{"compound": "monoclinic Hf4Mn3Ni", "space_group": "P2/m", "method": "DFT-r2SCAN", "states at the Fermi level per eV per atom of its element (Hf 5d)": 0.80, "states at the Fermi level per eV per atom of its element (Mn 3d)": 0.50, "states at the Fermi level per eV per atom of its element (Ni 3d)": 0.54}
{"compound": "orthorhombic CaY2Zn2", "space_group": "Cmcm", "method": "DFT-r2SCAN", "states at the Fermi level per eV per atom of its element (Ca 3d)": 0.43, "states at the Fermi level per eV per atom of its element (Y 4d)": 1.04, "states at the Fermi level per eV per atom of its element (Zn 3d)": 0.010}